formula & case & theory & remark & result \\
\hline
bilayer of H-WSTe (S-W-Te from the bottom) on WSe2 midway between AbA BcB and AbA CaC stacking & sites lettered from the bottom, anions in capitals, strained to a common lattice & rev-vdW-DF2 in Quantum ESPRESSO on VASP's geometries & not checked against measurements; sensitive to the choice of valence shells & ΔE$_{tot}$ w.r.t. AbA BcB stacking 19.67 meV per unit cell \\
Si dangling bond with three Si back-bonds in the near-interface region of Si(001) covered by HfO$_{2}$ & 0.7 Å into the Si from interface 2, the lower (001) face of Si against HfO2, total charge 0, reaction: Si• + NH3 → Si-NH2 + H & LC-ωPBE & one path at one site in one model; the released atom ends up bonded, not free; more than one step, with one saddle converged; not checked against measurements & forward activation energy 1.07 eV; reverse barrier 1.13 eV \\
magnesium- and titanium-codoped wurtzite AlN, with 16.7% and 16.7% of cation sites occupied, respectively & stress-free, one quasi-random Al32Mg8Ti8N48 cell, uniform polarization reversal through the layered hexagonal structure & LDA & the same calculation in r2SCAN+rVV10 missed its lab check; real films switch at far lower fields & forward intrinsic coercive field (maximum-slope estimate from the switching path) 11.7 MV/cm; intrinsic coercive field from max. dE/dP along the path, backward switching 11.3 MV/cm \\
single adsorbed Rh atom on Rh(111) with O coadsorbed at 0.25 ML & - & RPBE & the same calculation in r2SCAN+rVV10 missed its lab check on metal adatoms; the added element's arrangement is assumed & atomic adsorption energy with respect to the isolated atom (negative means binding) -3.530 eV \\
β-phase Si$_{3}$N$_{4}$ (0001) surface with areal densities of 6.0 NH$_{2}$/nm² and 6.0 NH/nm² & band of the antisymmetric N-H stretch of weakly hydrogen-bonded NH2 bonded to Si (9 modes per cell), 1.5 nm² cell & PBEsol & such values missed their lab check in r2SCAN+rVV10 & intensity-weighted ⟨ν̃_harm⟩ 3509 cm⁻¹ \\
5-atom Ru cluster on a θ-TaN(0001) slab whose next N plane is replaced entirely by NH & lowest form found, unreacted with the surface & PBEsol & the same calculation in r2SCAN+rVV10 missed its lab check; an idealized termination & average adatom–adatom binding energy per atom of the cluster, isolated-adatom reference (positive = attractive) 1.23 eV; energy per atom relative to the bulk metal 2.87 eV; binding energy per atom relative to free atoms (positive = bound) 4.89 eV \\
out-diffusion of boron at the (110) face of tantalum & 1.6 B atoms/nm², from its most stable site up to 2.15 Å deep to that on the surface & rev-vdW-DF2 & not checked against measurements & overall activation barrier E$_{a}$ (not ZPE-corrected) 1.03 eV; zero-point vibrational energy (ZPVE) correction to the barrier height -0.04 eV; rate prefactor ν at 300 °C 9.7e+12 s⁻¹ \\
decomposition of chemisorbed or physisorbed CH$_{3}$N to surface-bound CH$_{3}$ and N on Al/Ni-terminated NiAl(110) & - & r2SCAN+rVV10//rev-vdW-DF2 & the same calculation in rev-vdW-DF2 missed its lab check & E$_{a}$ from the adsorbed reactant 1.97 eV \\
*OC(O)C(O)CC(O)O → *OC(O)CC(O)CO + *O over Cu(111) & - & optB88-vdW//rev-vdW-DF2 & not checked against measurements & reaction energy with each species adsorbed separately 0.87 eV \\
amorphous InGaZnO4 of low density (5.24 g/cm³) & O atom (bonded to 2 In and 2 Zn; 3.18 Å from the defect) at interstitial H (charge +1; as a hydroxyl; nearest metals Ga at 2.3 Å, Zn at 2.6 Å, Zn at 2.8 Å, Ga at 3.3 Å and In at 3.5 Å) & HSE06 on r2SCAN geometries & such values missed their lab check; a learned potential made the glass & oxygen-17 quadrupolar coupling C_Q -1.37 MHz \\
amorphous SiO2 & reaction Si-O + H2O → Si-OH + H-O of one molecule with one Si-O bond, at one 1.65 Å bond picked for a low product, with the attacked Si bonded to 4 O, and the leaving O to 2 Si at an angle of 157° to the bond & transition-state theory on r2SCAN+rVV10 & not checked against measurements; a learned potential made the glass; no tunnelling or back reaction & log10 of the attempt frequency in s⁻¹ at 25 °C, including the zero-point energy factor 14.4; log10 of the rate constant in s⁻¹ from the pre-reaction complex at 400 °C 10.2; log10 of the reaction rate per bond in s⁻¹ at 400 °C, in equilibrium with the gas at 1 bar 2.1; log10 of the attempt frequency in s⁻¹ at 400 °C, including the zero-point energy factor 13.6; log10 of the rate constant in s⁻¹ from the pre-reaction complex at 900 °C 11.4; log10 of the reaction rate per bond in s⁻¹ at 900 °C, in equilibrium with the gas at 1 bar 3.4 \\
gas-phase dissociative electron attachment e⁻ + ScCl2(NHMe) → ScCl(NHMe) + Cl⁻ & - & ωB97M-V//ωB97X-D3(BJ) & not checked against measurements & thermochemical onset at 0 K 1.80 eV \\